Compound  Space group  Functional  Acoustic phonon contribution to electron resistivity (to the nearest 5%) [%]  Electron transport lifetime τtr [fs]  Electron mobility along the highest-mobility axis (full matrix elements) [cm²/Vs]  Magnitude of the Seebeck coefficient at an electron concentration of 10¹⁸ cm⁻³ in that model [uV/K]  Conduction-band density-of-states mass from the HSE06 band structure [m_0]  Electron mobility weighted by the density-of-states effective mass to the power 3/2 [cm²/Vs]
Na3SbO4  P2/c  PBEsol, with HSE06's band energies  0.00  15  73  340  0.40  16